Simulation summary

[r2SCAN+rVV10] La3AuN (Cmcm): interband ε2 (0.5 eV) = 54, interband ε2 (0.75 eV) = 41, interband ε2 (1 eV) = 32, interband ε2 (1.25 eV) = 21, interband ε2 (1.5 eV) = 15, interband ε2 (2 eV) = 11
[DFT (r2SCAN)] orthorhombic GaMgBa (#62): interband ε2 (0.5 eV) = 42, interband ε2 (0.75 eV) = 29, interband ε2 (1 eV) = 19, interband ε2 (1.25 eV) = 17, interband ε2 (1.5 eV) = 21, interband ε2 (2 eV) = 18